MnFeB<sub>2</sub> in P2<sub>1</sub>/m was studied in DFT (r2SCAN), where its E<sub>f</sub> equals -0.36 eV atom⁻¹.
CeNb3O9 in Cmmm was studied in DFT (r2SCAN), where its E<sub>f</sub> equals -3.11 eV atom⁻¹.
BiHfTaS<sub>6</sub> in R3 was studied in r²SCAN+rVV10, where its E<sub>f</sub> equals -1.12 eV atom⁻¹.
Cu2Cd Laves phase in P63/mmc was studied in DFT (r2SCAN), where its E<sub>f</sub> equals 0.00 eV atom⁻¹. When Cu2Cd (MgZn2 type (C14), P63/mmc) is measured, the formation enthalpy is -6.4 kJ/mol (298 K).
Within DFT (r2SCAN), NaCrN<sub>2</sub> in R-3m is found to have an E<sub>f</sub> of -0.29 eV atom⁻¹.
Co2TaGa in Fm-3m was studied in DFT (PBE), where its E<sub>f</sub> equals -0.35 eV atom⁻¹.
AgPb3 in Pm-3m was studied in DFT (r2SCAN), where its E<sub>f</sub> equals 0.10 eV atom⁻¹.
Within r²SCAN+U, Co<sub>8</sub>O<sub>9</sub> in P-31m is found to have an E<sub>f</sub> of -1.15 eV atom⁻¹.
AgCO<sub>2</sub> in P2<sub>1</sub>/c was studied in r²SCAN+rVV10, where its E<sub>f</sub> equals -0.86 eV atom⁻¹. In experiments on it, the formation enthalpy is -669 kJ/mol for Ag2C2O4, or -0.867 eV/atom.
CeIrSn in P-62m was studied in DFT (r2SCAN), where its E<sub>f</sub> equals -0.91 eV atom⁻¹.
Ni2In-type Rb2S in P63/mmc was studied in r²SCAN+rVV10, where its E<sub>f</sub> equals -1.20 eV atom⁻¹. As measured, Rb2S (Fm-3m) has a formation enthalpy of -83.2 kcal/mol, or -1.2 eV/atom (298 K).
Within DFT (r2SCAN), Cs<sub>2</sub>CrO<sub>4</sub> in P2<sub>1</sub>/m is found to have an E<sub>f</sub> of -2.14 eV atom⁻¹. Experiment gives Cs2CrO4 (Pnma) a formation enthalpy of -341.57 kcal/mol (298 K).
Within r²SCAN+rVV10, AgBiOBr<sub>2</sub> in P4/nmm is found to have an E<sub>f</sub> of -0.94 eV atom⁻¹.
Al(CO3)F in P-62c was studied in hybrid DFT (HSE06), where its E<sub>f</sub> equals -2.38 eV atom⁻¹.
Within DFT (r2SCAN), YNi2As3 in I4/mmm is found to have an E<sub>f</sub> of -0.67 eV atom⁻¹.
BaCaSn in F-43m was studied in DFT (r2SCAN), where its E<sub>f</sub> equals -0.70 eV atom⁻¹.
Within r²SCAN+D4, GeCH<sub>6</sub> in R3 is found to have an E<sub>f</sub> of -0.04 eV atom⁻¹.
Sr<sub>2</sub>CuPdO<sub>4</sub> in P2<sub>1</sub>/m was studied in DFT (r2SCAN), where its E<sub>f</sub> equals -1.86 eV atom⁻¹.
PdGeS in Pmn2<sub>1</sub> was studied in r²SCAN+rVV10, where its E<sub>f</sub> equals -0.48 eV atom⁻¹.
Within DFT (r2SCAN), Na<sub>4</sub>Cu<sub>10</sub>S<sub>9</sub> in P3m1 is found to have an E<sub>f</sub> of -0.55 eV atom⁻¹.
KVMo<sub>2</sub>O<sub>8</sub> in P-3m1 was studied in r²SCAN+rVV10, where its E<sub>f</sub> equals -2.31 eV atom⁻¹.
Sr<sub>3</sub>CoO<sub>5</sub> in P6<sub>3</sub> was studied in r²SCAN+U, where its E<sub>f</sub> equals -2.42 eV atom⁻¹.
BaRh<sub>3</sub>Pb<sub>5</sub> in P6/mmm was studied in DFT (r2SCAN), where its E<sub>f</sub> equals -0.26 eV atom⁻¹.
LiAlTe<sub>2</sub> in R3m was studied in r²SCAN+D3, where its E<sub>f</sub> equals -0.69 eV atom⁻¹.
AgP<sub>2</sub> in P2<sub>1</sub>/c was studied in hybrid DFT (HSE06), where its E<sub>f</sub> equals -0.07 eV atom⁻¹. Experimentally, AgP2 (P21/c) has a formation enthalpy of -11 kcal/mol (298 K).
Within DFT (r2SCAN), LiLuZnAs<sub>2</sub> in P3m1 is found to have an E<sub>f</sub> of -1.01 eV atom⁻¹.
LuNiGa in P-62m was studied in DFT (r2SCAN), where its E<sub>f</sub> equals -0.65 eV atom⁻¹.
Within DFT (r2SCAN), GdBi(PO<sub>4</sub>)<sub>2</sub> in I-4m2 is found to have an E<sub>f</sub> of -2.65 eV atom⁻¹.
Within DFT (PBE), TaSi<sub>2</sub>N<sub>4</sub> in P6<sub>3</sub>/mmc is found to have an E<sub>f</sub> of -0.98 eV atom⁻¹.
Li7Ti2Ag6 in I4/mmm was studied in DFT (r2SCAN), where its E<sub>f</sub> equals -0.11 eV atom⁻¹.
LiLaCu<sub>2</sub>O<sub>5</sub> in P-1 was studied in r²SCAN+rVV10, where its E<sub>f</sub> equals -1.70 eV atom⁻¹.
Within r²SCAN+rVV10, AuInTe<sub>2</sub> in P-42m is found to have an E<sub>f</sub> of -0.25 eV atom⁻¹.